Simulation summary

When the V_GaH_3 complex near the Al2O3/GaN(0001) interface (0.8 Å into the GaN from its (0001) gallium-face interface with Al2O3 (interface 1)) is calculated with HSE06 (remark: one site in one model; a broken-symmetry spin state; not checked against measurements), the E_bind(3 H) referenced to free atoms, positive for binding, q = 0 for both initial and final states is 14.23 eV.